Simulation summary

compound	space group	method	result
SrCo$_2$Ge$_2$	I4/mmm	DFT (r2SCAN)	product of resistivity and electron mean free path along the least favourable axis 31.0 ×10⁻¹⁶ Ω m²
YAg$_3$	Pm-3n	DFT (r2SCAN)	ΔH$_f$ -0.2 eV per atom
RbKCrO4	P21/m	DFT (r2SCAN)	hull distance 22 meV/atom; cohesive energy (E$_{coh}$) 4.48 eV per atom; volumetric mass density 3.26 g/cc
Sr$_3$OSe$_2$	C2/c	r2SCAN + SOC	SOC-induced valence-band spin splitting 0.00 meV; linear spin-splitting coefficient for holes 0.00 eV Å; CB spin splitting 0.00 meV; coefficient α of the linear-in-k spin splitting in the conduction band 0.00 eV Å
Cs3Nd2HoO6	C2/m	r2SCAN shifted to the HSE06 gap	refractive index along c* at a wavelength of 589 nm 1.91; a-axis refractive index at 589 nm 1.98; refractive index n along [010] at λ = 589 nm 1.98
LaTeS	P4/nmm	r2SCAN+rVV10	La-site V$_{zz}$ -6.08 ×10²¹ V/m²; asymmetry parameter η of the La EFG tensor 0.00; unsigned quadrupole coupling constant (QCC) of La 30.3 MHz; highest pure quadrupole resonance frequency of lanthanum 6.49 MHz; Te-site V$_{zz}$ -31.9 ×10²¹ V/m²; asymmetry parameter η of the Te EFG tensor 0.00
LaBiSe$_3$	Pnma	r2SCAN shifted to the HSE06 gap + SOC	n(0) 3.63; ion-clamped dielectric constant 13.2; index of refraction n for 589 nm light 4.40; birefringence in the long-wavelength limit 0.061; birefringence at 589 nm 0.590; direct absorption onset at α = 1 μm⁻¹ 1.32 eV
Fr$_3$MnF$_6$	I4/mmm	r2SCAN+U	electron effective mass in the ab plane 2.1 m₀